AgCuF4 (No. 14), at a temperature of 300 K
functional: r²SCAN
κph ∥ a: 2.8 W/m·K
lattice thermal conductivity along the b axis: 2.2 W/m·K
κL along c: 1.8 W/m·K

Sr4CrMoO8 (No. 12), at a temperature of 600 K
functional: r2SCAN+U
lattice thermal conductivity (kL): 2.9 W/m·K
lattice thermal conductivity κ_pure of isotopically pure material: 2.9 W/m·K
lattice thermal conductivity at a grain size of 100 nm: 2.4 W/m·K
phonon thermal diffusivity: 1.0 mm²/s
ρc_v: 2.86 MJ/(m³ K)
mode-heat-capacity-weighted average anharmonic linewidth as a percentage of frequency: 5.4

Sr3CuFe2O8 (No. 25), at a temperature of 300 K
functional: r2SCAN+U
remark: metallic, and in good metals electrons carry most of the heat; the lattice part leaves out scattering by electrons, so may be too high
κph ∥ a: 3.3 W/m·K
lattice thermal conductivity along the b axis: 1.7 W/m·K
κL along c: 2.7 W/m·K

Ni3PdO6 (No. 146), at a temperature of 300 K
functional: r2SCAN+U
lattice thermal conductivity (kL): 20 W/m·K
lattice thermal conductivity κ_pure of isotopically pure material: 21 W/m·K
lattice thermal conductivity at a grain size of 100 nm: 11 W/m·K
phonon thermal diffusivity: 6.4 mm²/s
ρc_v: 3.15 MJ/(m³ K)
mode-heat-capacity-weighted average anharmonic linewidth as a percentage of frequency: 0.86

Rb2Ni2TeO6 (C2/m), at 300 K
functional: r2SCAN+U
κph ∥ a: 4.1 W/m·K
lattice thermal conductivity along the b axis: 4.0 W/m·K
κL along c: 2.7 W/m·K

AgSbTeO6 (No. 163), at a temperature of 300 K
functional: r²SCAN
lattice thermal conductivity (kL): 4.1 W/m·K
lattice thermal conductivity κ_pure of isotopically pure material: 4.2 W/m·K
lattice thermal conductivity at a grain size of 100 nm: 3.6 W/m·K
phonon thermal diffusivity: 1.8 mm²/s
ρc_v: 2.24 MJ/(m³ K)
mode-heat-capacity-weighted average anharmonic linewidth as a percentage of frequency: 1.5

CaLaFeTiO6 (No. 7), at a temperature of 300 K
functional: r2SCAN+U
lattice thermal conductivity (kL): 3.6 W/m·K
lattice thermal conductivity κ_pure of isotopically pure material: 3.6 W/m·K
lattice thermal conductivity at a grain size of 100 nm: 2.7 W/m·K
phonon thermal diffusivity: 1.3 mm²/s
ρc_v: 2.82 MJ/(m³ K)
mode-heat-capacity-weighted average anharmonic linewidth as a percentage of frequency: 3.0

trigonal tellurium (No. 152), at a temperature of 300 K
functional: r2SCAN+rVV10
lattice thermal conductivity (kL): 1.6 W/m·K
lattice thermal conductivity κ_pure of isotopically pure material: 1.6 W/m·K
lattice thermal conductivity at a grain size of 100 nm: 1.2 W/m·K
phonon thermal diffusivity: 1.4 mm²/s
ρc_v: 1.19 MJ/(m³ K)
mode-heat-capacity-weighted average anharmonic linewidth as a percentage of frequency: 2.1
experiment: thermal conductivity 2.35 W/(m K) (300 K)